Simulation summary

formula	space group	method	remark	formation energy [eV/atom]
Ag6SiGeTe8	Pm	HSE06 hybrid DFT	doubtful: it includes the strain energy of another functional's geometry	-0.13
InGeS3	P-31m	PBEsol+D3(BJ)	-	-0.57
Cs8K2Cu2O4TeS	I4/mmm	DFT (PBEsol)	-	-1.06
Ag7Al	I4/mmm	DFT-LDA	doubtful: it includes the strain energy of another functional's geometry	-0.04
Ta4TiNb4	Fmmm	r²SCAN+D3(BJ)	-	0.02
Mo2Ga2C	P63/mmc	HSE06 hybrid DFT	-	-0.19
NaAg3Al2B2S8	C2	DFT (PBEsol)	-	-0.61
Zr3Ir	I-42m	r2SCAN meta-GGA	-	-0.58
RhPt2Cu8	C2/m	HSE06 hybrid DFT	doubtful: it includes the strain energy of another functional's geometry	-0.08
HfTaSi	P4/mbm	BEEF-vdW	-	-0.65
Sr2La2MgIn3	R3m	mBEEF	doubtful: it includes the strain energy of another functional's geometry	-0.44
MgY2F8	C2/m	DFT (PBEsol)	-	-3.96
Sc5GeTe4	I4/m	HSE06 hybrid DFT	doubtful: it includes the strain energy of another functional's geometry	-1.26
Sc3Rh2Pt	P4/mmm	DFT (PBEsol)	-	-1.07
ZrNi2Ge3	I4/mmm	rev-vdW-DF2	doubtful: it includes the strain energy of another functional's geometry	-0.50
Sr2Si2S5O	I4/mmm	SevenNet-l3i5 (machine-learned potential)	-	-1.15